cubic Fr2KAlCl6 (space group Fm-3m), Na replacing K, 1 out of 4
functional: DD-r2SCANH
calculated largest eigenvalue gap in the neighborhood of the Fermi level: 7.770 eV
calculated energy gap between occupied and unoccupied states: 7.770 eV

Cu2GeS2Te (space group Imm2)
functional: DFT (r2SCAN)
ΔEf: -0.31 eV atom⁻¹

monoclinic Ca2LaInS4 (space group P2/m)
functional: DFT (PBEsol)
volume per atom: 24.5 Å^3/atom

PdGeS3, Au replacing Pd in a sheet, 1 out of 4
functional: DFT (PBEsol)
remark: doubtful: a reported test of magnetic order or of stability may not show what is said of it
substitution energy E_sub: 0.69 eV

rhombohedral PdNi3 (space group R-3m)
functional: MEAM (force field)
bulk modulus B0: 187 GPa

tetragonal RhNiSi2 (space group P4mm), Pt replacing Ni, 1 out of 8
functional: MACE-MPA-0 (machine-learned potential)
substitution energy E_sub: -0.27 eV

trigonal Al5BN3As3 (space group P3m1)
functional: DFT (r2SCAN)
cell length a: 3.421 angstrom
c lattice constant: 17.33 angstrom

monoclinic MnCoFe6Pt2Ni6 (space group Cm)
functional: SevenNet-0 (machine-learned potential)
ΔEf: -0.01 eV atom⁻¹